Calculated properties

IrPd8Pt2 in C2/m by r2SCAN -> magnitude of the Ir spin magnetic moment with spin-orbit coupling 0.41 Bohr magnetons, magnitude of the Pd spin magnetic moment with spin-orbit coupling 0.13 Bohr magnetons, magnitude of the Pt spin magnetic moment with spin-orbit coupling 0.14 Bohr magnetons, total spin moment (SOC included) 1.63 μB per formula unit
CsCmO3 in Pm-3m by r2SCAN -> interband contribution to ε2 at 0.5 eV 14, interband contribution to ε2 at 0.75 eV 3.8, interband contribution to ε2 at 1 eV 20, interband contribution to ε2 at 1.25 eV 21, interband contribution to ε2 at 1.5 eV 8.9, interband contribution to ε2 at 2 eV 3.0
Ag4Zn3Al2 in P-1 by r2SCAN -> small-sphere absorption in water over the 400–700 nm range 10 μm²/μm³, small-sphere absorption in water over the 700–1350 nm range 3.9 μm²/μm³
AgRuSbO6 in C2/c by r2SCAN -> plasma frequency 0.31 eV, r.m.s. Fermi speed 1.54 ×10⁵ m/s, ρλ 903 ×10⁻¹⁶ Ω m², lowest free-carrier plasma energy 0.19 eV, largest intraband plasma frequency 0.41 eV, figure of merit ρλ along the optimal transport axis 594 ×10⁻¹⁶ Ω m²
HfVAl2 in P4/mmm by r2SCAN -> nearest-neighbour Al–Al distance 2.85 Å, NN Hf–V separation 2.85 Å
Pd6In2B in Fm-3m by r2SCAN -> compression modulus 162 GPa
LaMg2In in P4/mmm by r2SCAN -> number of 5p electrons per indium atom in filled states 2.8, DOS-weighted average of E − EF over occupied In 5p states -1.48 eV
MnCo2Al4 in R-3m by r2SCAN -> slope of ln(magnetic moment) vs. ln(volume) 0.83, hydrostatic bulk modulus 144 GPa
LaAgAl2Si in Imm2 by r2SCAN -> maximum ρλ over the transport axes 34.6 ×10⁻¹⁶ Ω m²
PbInPuCl6 in P-31c by r2SCAN+rVV10 -> NN Pu–Cl separation 2.73 Å, NN Pb–Cl separation 2.89 Å, NN In–Cl separation 3.13 Å
tetragonal ZrOS in P4/nmm by r2SCAN -> shear modulus 93.2 GPa, modulus of elasticity in tension 238 GPa, Poisson ratio (ν) 0.28, mass density 5.60 g/cm3, hydrostatic bulk modulus 179 GPa, universal elastic anisotropy index 0.05 [observed: ZrOS (phase not stated): density = 4.87 g/cm³]
Na2CuHgCl6 in P1 by r2SCAN+rVV10 -> calculated direct band gap 1.23 eV, calculated fundamental gap including spin–orbit effects 1.17 eV